DFT results

| compound | symmetry | system | theory | lowest zone-center optical phonon frequency (negative if imaginary) [cm-1] |
|---|---|---|---|---|
| BaRuAs | P4/nmm | -1% biaxial strain in the (001) plane | r2SCAN meta-GGA | 61.97 |